| Compound | Symmetry | System | Method | ΔE_f [eV] |
|---|---|---|---|---|
| SrCaAg₂As₂ | P3̄m1, no. 164 | Asᵢ⁰, vs. pure elements, 24 atoms/cell | SevenNet-l3i5 (machine-learned potential) | 1.10 |